Compound, Space group, System, Method, Remark, Result
"Gd,Sc-codoped t-Hf0.5Zr0.5O2 (P42/nmc) with 3.12% Gd and 3.12% Sc on the cation sublattice and 1.56% of O sites vacant for charge compensation", -, "fully relaxed Hf15Zr15GdScO63 supercell, one special quasi-random structure", r2SCAN+rVV10, not checked against measurements, BH 190 GPa; GH 63 GPa
the transition state of the gas-phase ligand exchange Si(CH3)3(N(CH3)2) + Zn(C2H5)2 → Si(CH2CH3)(CH3)3 + Zn(N(CH3)2)(C2H5), -, singlet path, ωB97X-D3(BJ), -, bond-breaking Si···N distance 1.99 Å; Mayer bond order of the breaking Si–N bond 0.60; bond-breaking Zn···C distance 2.25 Å; Mayer bond order of the breaking Zn–C bond 0.34; Si-C distance (forming bond) 2.21 Å; Mayer bond order of the developing silicon–carbon bond 0.67
amorphous InGaZnO_x (In/Ga/Zn molar ratio 2/1/1), -, "In atom (bonded to 6 O; 3.62 Å from the defect) at an O vacancy holding one H (charge -1; as H on metal; the missing O was bonded to 2 In and 2 Zn; nearest metals Zn at 1.5 Å, In at 2.1 Å, In at 2.2 Å, Zn at 2.4 Å and In at 3.4 Å)", HSE06 on r2SCAN geometries, "such values missed their lab check, which had only other elements; a learned potential made the glass; it may ionize in a larger cell; metals trap two of the electrons, and in HSE06 such forms are almost never as stable as charge +1", C_Q (e²qQ/h) of ¹¹⁵In 220 MHz
"Ge(100)-(2×1), with one Cl on each dimer atom", -, "etch step (*Ge)2(*GeCl)GeCl + H2O(g) + H2O(g) → (*Ge)2(*GeCl)Ge(OH) + HCl(g) + H2O(g) (H2O replacing Cl, with a second H2O as the proton's relay), 1.28 nm² cell", HSE06-D3(BJ)//r2SCAN+rVV10 with a CCSD(T) cluster correction, r2SCAN+rVV10 missed its lab check on barriers; a higher saddle may lie on the way; a lower path may exist; the saddle may be that of another motion, "energy barrier from the adsorbed reactants to the transition state 1.02 eV; energy of the transition state with respect to the infinitely separated reactants 0.12 eV; energy barrier for the reverse reaction, starting from an intermediate 0.17 eV; overall barrier height (greatest energy of any state above any preceding one, desorption steps included) 1.45 eV"
a-In2O3, -, "In atom (bonded to 6 O at 2.01 to 2.48 Å), defect-free quenched configuration #1", LAK on r2SCAN geometries, "such values missed their lab check, which had only other elements; a learned potential made the glass", C_Q (e²qQ/h) of ¹¹⁵In -257 MHz
orthorhombic Si2CN4, "Aea2, #41", point defect Na_i, r2SCAN meta-GGA, this charge state isn't settled, "nearest-neighbour Na–N distance, charge state -1 2.33 Å"
Co substituting for Cu at the (101)[010] symmetric tilt grain boundary in θ-CuAl2, -, one solute atom per 0.92 nm², r2SCAN meta-GGA, not checked against measurements; a lower structure of the clean boundary exists, "lowest segregation energy, referenced to a substitutional site in bulk CuAl2 (negative values favour segregation) -0.20 eV"
O(2×2)/Ru(0001) surface with hcp-site O at 1/4 ML coverage, -, "surface Ru atom (bonded to 9 Ru, and to 2 C of the adsorbate; 1.1 Å below the adsorbate-free surface's top heavy atom; one of 2 alike) beside reacted PhSH (split into C6H5S (on O and Ru) and H (on Ru)), coverage 0.99 × 10¹⁴ cm⁻²", r2SCAN ΔSCF on r2SCAN+rVV10 geometries, "its lab check passed, but had no case like this; other products may be lower", "Ru 3d5/2 binding energy (referenced to the Fermi level, calibrated to one measured line) 279.61 eV; EB(Ru 3d5/2) − EB(substrate Ru 3d5/2) -0.39 eV; initial-state contribution to the Ru 3d5/2 core-level shift relative to the substrate peak -0.38 eV; final-state (screening) contribution to the Ru 3d5/2 binding energy shift from the substrate line -0.01 eV"
missing oxygen atom in amorphous In-Zn oxide with an In-to-Zn atomic ratio of 1:5, -, "model 3 (150 atoms/cell), Fermi level at EC, reservoir ½O2", HISS, a learned potential made the glass; not checked against measurements, "formation energy of the energetically most favourable site, charge 0 3.03 eV"
Mo(110)-(2×1) with 0.5 ML of O in threefold hollow sites, -, "surface Mo atom (bonded to 2 O and 10 Mo, and to O of the adsorbate; 1.1 Å below the adsorbate-free surface's top heavy atom) beside reacted MeSO3H (split into CH3O3S (on Mo) and H (on O)), coverage 0.89 × 10¹⁴ cm⁻²", r2SCAN ΔSCF on r2SCAN+rVV10 geometries, "its lab check passed, but had no case like this; other products may be lower", "Mo 3d5/2 binding energy (referenced to the Fermi level, calibrated to one measured line) 228.40 eV; EB(Mo 3d5/2) − EB(substrate Mo 3d5/2) 0.50 eV; initial-state contribution to the Mo 3d5/2 core-level shift relative to the substrate peak 0.58 eV; final-state (screening) contribution to the Mo 3d5/2 binding energy shift from the substrate line -0.08 eV"
reaction Ta(SiH3)F4(g) + e⁻ → TaF4(g) + SiH3⁻(g), -, -, B2GP-PLYP-D3(BJ)//ωB97X-D3(BJ), not checked against measurements, minimum energy thermochemically required for the reaction at 0 K 1.14 eV
low-density amorphous InGaZnO4 (4.75 g/cm³), -, "O atom (bonded to 3 In and 1 Zn; 3.17 Å from the defect) at an O vacancy holding one H (charge +1; as H on metal; the missing O was bonded to 3 In; nearest metals In at 2.0 Å, In at 2.2 Å, In at 2.3 Å, Ga at 3.2 Å and Zn at 3.6 Å)", LAK on r2SCAN geometries, such values missed their lab check; a learned potential made the glass, electric quadrupole coupling constant C_Q of the O-17 nucleus 2.54 MHz
baddeleyite-type HfO2, -, "point defect Be_Hf, charge -2, C1 symmetry, local vibrational mode: the highest of 2", r2SCAN meta-GGA, "its lab check passed, but had no case like this", vibrational frequency in the harmonic approximation 999 cm-1; harmonic frequency ω with an O atom 1.53 Å away from the defect's Be labeled as ¹⁸O instead of ¹⁶O 990 cm-1
amorphous Si3N4 with surface densities of 4.3 NH2 and 4.3 NH per nm², -, "reaction N-H* + MoCl5 → N-MoCl4* + HCl at a full inhibitor layer of acetic acid (bound by AcOH + NH2* → C2H3O2* + NH3; 4.3 per nm²), 1.16 nm² supercell", r2SCAN+rVV10, "not checked against measurements; a higher saddle may lie on the way; from a constrained structure, not a true saddle; its edge-sharing tetrahedra may be unusually reactive; one patch of a glass that a learned potential made; the slab has a lower form", "energy of the transition state with respect to the separated reactants -0.48 eV; Ea from the adsorbed state 0.38 eV; increase in TS energy caused by the inhibitor, relative to the uninhibited surface, each at its best site 0.51 eV"
"AlN(10-10), with one NH2 on each top Al and one H on each top N", -, "surface N atom (bonded to 3 Al, and to Al of the adsorbate; 1.6 Å below the adsorbate-free surface's top heavy atom) beside the adsorbed product of the step N-H* + N-AlMe2* → (N)2AlMe* + CH4 (earlier: AlMe3 monomer binds at N-H and loses Me as CH4), coverage 1.08 per nm²", r2SCAN+rVV10, the product may have lower forms, length of the shortest nitrogen–aluminum bond 1.87 Å; longest N–Al bond length 1.93 Å; interatomic distance of the N-Al bond (substrate to adsorbate) 2.03 Å
first intermediate in the aqueous cleavage of the Si-F bond of Si(OH)F2-F by water (helped by HF), -, "3 further explicit waters, etchant at 1 mol/L, associative path; at this point: adduct", B3LYP-D4/C-PCM, -, Si–F distance to the leaving group 1.626 Å
H-occupied O vacancy in amorphous In-Zn oxide with In:Zn = 1:1, -, "per-site values, averaged", HSE06 hybrid DFT, "a learned potential made the glass; not checked against measurements; the RPA puts such levels lower in energy; leaves out sites that trap nothing, so probably too deep for the whole film; some of its traps are shallow in r2SCAN, and may ionise in a larger cell", E_CBM - E(+/−) -1.08 eV; EC − ε(+1/-1) after any downhill hop in each charge state -1.19 eV
Ag atom dissolved interstitially in amorphous Ru80P20, -, "relaxation started from the biggest holes in the network, averaged over sites", r2SCAN meta-GGA, this method missed its lab check; a learned potential made the glass; single hops understate the barrier to diffusion, minimum single-hop barrier 1.73 eV
gas-phase dissociative electron attachment e⁻ + SiCl(NMe2) → SiCl + NMe2⁻, -, -, r2SCAN-D4//ωB97X-D3(BJ), not checked against measurements, minimum energy thermochemically required for the reaction at 0 K 3.41 eV
reaction Hf(N(CH3)2)(Cp)* → Hf(Cp)* + N(CH3)2* on Si-terminated HfSi(210) (axes b < c < a), -, -, harmonic transition-state theory on optB88-vdW//rev-vdW-DF2, the same calculation in rev-vdW-DF2 missed its lab check on barriers, "log10 of the forward rate coefficient in s⁻¹ at 200 °C -3.4; log10 of the forward rate coefficient in s⁻¹ at 300 °C -0.5; log10 of the forward rate coefficient in s⁻¹ at 400 °C 1.6; log10 kb (s⁻¹ per site, unit coverages) at 300 °C 7.0"
Sn_Se point defect in suspended monolayer 2H-MoSe2, -, -, rev-vdW-DF2, -, thermodynamically stable charge state with the Fermi level at mid-gap 0.00 e
gas-phase reaction HfCp2I2 → HfCp2I + I, -, -, a collision-limit estimate on CCSD(T)//PBE0-D3(BJ), not checked against measurements, upper-limit estimate of log10(k∞ / s⁻¹) at T = 200 °C -17.4; upper-limit estimate of log10(k∞ / s⁻¹) at T = 300 °C -11.4; upper-limit estimate of log10(k∞ / s⁻¹) at T = 400 °C -7.2
monoclinic (P21/c) Hf0.5Zr0.5O2 with Y on 12.5% of the cation sites and compensating vacancies on 3.12% of the O sites, -, "stress-free, one quasi-random Hf14Zr14Y4O62 cell", r2SCAN meta-GGA, -, mean static dielectric constant at fixed strain 18.5; lowest principal static dielectric constant at constant strain 16.0; intermediate principal value of the clamped static dielectric tensor 19.0; highest principal component of the static clamped-strain permittivity 20.6
ZrO2 (Pca2₁) doped with Ce at 6.25% of the cation sublattice, -, "one Zr30Ce2O64 quasi-random supercell as a single-domain (111) film, equibiaxial strain of 0%, Voigt axes set with 1 on the long axis and 3 on the polarization vector counted from the fluorite structure", DFT (PBEsol), not checked against measurements, elastic stiffness constant C44 79 GPa; elastic stiffness constant C55 78 GPa; elastic stiffness constant C66 113 GPa
clean Si(100)-p(2×2) asymmetric-dimer surface after addition of 13.5 F/nm², -, "one impact of a neutral 25 eV Ar atom, normally incident, aimed 0.72 Å from F at height 1.0 Å and 1.81 Å from Si at depth 0.2 Å, substrate temperature 0 K, depths relative to the highest substrate atom, negative above it", r2SCAN molecular dynamics, "one trajectory, not a mean", Ek(projectile) at t = 1.2 fs 25.01 eV; Ek(projectile) at t = 7.1 fs 24.89 eV; Ek(projectile) at t = 13.1 fs 23.42 eV; Ek(projectile) at t = 19.6 fs 15.32 eV; Ek(projectile) at t = 21.1 fs 12.90 eV; Ek(projectile) at t = 30.2 fs 7.43 eV
OH-terminated α-cristobalite SiO2(101) with 4.9 single Si-OH groups per nm², -, "band of the O-H stretch of OH bonded to Si (2 modes per cell) at the reacting site before the step O-H* + Ru(EtCp)(dmpd) → O-Ru(EtCp)* + Hdmpd (dmpd = 2,4-dimethylpentadienyl), cell area 1.6 nm²", rev-vdW-DF2, -, average length of the stretching bonds 0.976 Å
the gas-phase dissociation InMe3(NHMe2) → InMe3 + HNMe2, -, -, r2SCAN-D4//ωB97X-D3(BJ), not checked against measurements, bond dissociation energy D_0 0.80 eV
MoCl5 adsorbed on bare Cu(111), -, "coverage 1.14 per nm², intact", r2SCAN+rVV10, -, net atoms-in-molecules (Bader) charge on the adsorbate -1.17 e; change in surface work function due to the adsorbate 1.02 eV; absolute value of the Hirshfeld magnetic moment on the adsorbate 2.70 μ_B
amorphous In-Ga-Zn oxide (In:Ga:Zn = 3:1:2), -, "Zn atom (bonded to 4 O; 3.83 Å from the defect) at an O vacancy holding one H (charge +1; as H on metal; the missing O was bonded to 3 In and 1 Zn; nearest metals Zn at 1.8 Å, In at 2.1 Å, In at 2.5 Å, In at 2.6 Å and Zn at 3.6 Å)", HSE06 on r2SCAN geometries, such values missed their lab check; a learned potential made the glass, QCC C_Q for Zn-67 13.8 MHz
amorphous InGaZnO_x (In/Ga/Zn molar ratio 1/3/2), -, "O atom (bonded to 1 In, 1 Ga and 1 Zn; 3.56 Å from the defect) at interstitial H (charge +1; as a hydroxyl; nearest metals Zn at 2.5 Å, In at 2.7 Å, Zn at 2.8 Å, Ga at 3.0 Å and Zn at 3.0 Å)", LAK on r2SCAN geometries, such values missed their lab check; a learned potential made the glass, electric quadrupole coupling constant C_Q of the O-17 nucleus 3.18 MHz
gas-phase dissociative electron attachment e⁻ + PdCp(NH2) → PdCp + NH2⁻, -, -, r2SCAN-D4//ωB97X-D3(BJ), not checked against measurements; a structure keeps a stray imaginary mode, minimum energy thermochemically required for the reaction at 0 K 1.95 eV
non-crystalline In-Ga oxide of metal composition In:Ga = 3:1, -, "Ga atom (bonded to 4 O; 3.78 Å from the defect) at interstitial H (charge -1; as a hydroxyl; nearest metals In at 2.6 Å, In at 2.6 Å, In at 2.6 Å, In at 2.8 Å and In at 3.1 Å)", r2SCAN meta-GGA, "not checked against measurements; a learned potential made the glass; it may ionize in a larger cell; metals trap two of the electrons, and in HSE06 such forms are almost never as stable as charge +1; includes a lasting rearrangement of the glass; without the cell's charged background, about 0.2 eV higher per unit of positive charge; with the core hole its sign may differ", initial-state ΔBE(Ga 1s) vs. the Ga mean in the defect-free film -0.17 eV; initial-state Ga 1s core-level binding energy shift relative to the same atom in the defect-free structure -0.08 eV